Computed values

initially clean asymmetric-dimer Si(100)-p(2×2) with HF added to a coverage of 1.7 × 10¹⁴ cm⁻², recoil ejection of SiF from the surface, T = 0 K, supercell area 1.18 nm², one trajectory following a 8.453 eV outward normal recoil of the whole SiF species, with its Si atom 1.50 Å deeper than the topmost atom and 3 Si–Si bonds to the surface | r²SCAN molecular dynamics | SiF kinetic energy perpendicular to the surface at 8.8 fs: 7.51 eV | SiF kinetic energy perpendicular to the surface at 19.3 fs: 5.30 eV | SiF kinetic energy perpendicular to the surface at 31.3 fs: 3.49 eV | SiF kinetic energy perpendicular to the surface at 44.8 fs: 2.68 eV | SiF kinetic energy perpendicular to the surface at 61.3 fs: 2.06 eV | SiF kinetic energy perpendicular to the surface at 79.3 fs: 1.50 eV